DFT results

| Crystal | Space group | System | Theory | Remark | Orientationally averaged effective hole mass (harmonic average) [m0] |
|---|---|---|---|---|---|
| Na4O12I3Br | R3 | - | DFT-PBE | doubtful | 2.694 |
| CsTlSnCl6 | F-43m, #216 | - | DFT (LDA) | doubtful | 1.202 |
| La2Zr2O7 (lanthanum zirconate) | Fd-3m, #227 | - | LAK | doubtful | 0.849 |
| AuI (gold monoiodide) | P42/ncm, #138 | ultrathin sheet, 2 layers | rVV10 | - | 0.363 |
| Bi4SeS3I4 | Pm, #6 | - | DFT-r2SCAN | doubtful | 2.772 |
| HgSbSe3 | - | ultrathin sheet | PBEsol+D3 | - | 0.248 |
| Zn6TeSO4 | Cm, #8 | - | PW91 | - | 2.178 |
| K8TiPbO8 | P1 | - | DFT-PBEsol | doubtful | 7.484 |